Calculated properties

Task: estimate the r2SCAN result for Li3CaCrN3 (R-3).
Answer: largest sphere-integrated spin magnetisation 0.55 Bohr magnetons

Q: What does r2SCAN+U give for cobalt pyrophosphate (P-1, triclinic)?
A: The largest sphere-integrated spin magnetisation is 2.63 Bohr magnetons.

Q: What does r2SCAN give for Y2MnN3 (Immm)?
A: The largest sphere-integrated spin magnetisation is 2.74 Bohr magnetons.

Q: What does r2SCAN give for iron thioaluminate (Fd-3m, cubic)?
A: The largest sphere-integrated spin magnetisation is 3.27 Bohr magnetons.